First-principles data

Compound & Case & Functional & Remark & Energy above the wurtzite film [meV per formula unit] \\
\hline
layered hexagonal (held flat) AlN with Sc on 25% of the cation sites & clamped to the wurtzite phase's (0001) plane at +3% biaxial strain, one quasi-random Al36Sc12N48 cell & LDA & not checked against measurements & 60.3 \\
Sc-doped layered hexagonal GaN (16.7% of cation sites, layers held flat) & clamped to the wurtzite phase's (0001) plane at -1% biaxial strain, one quasi-random Ga40Sc8N48 cell & r2SCAN & not checked against measurements & 498.9 \\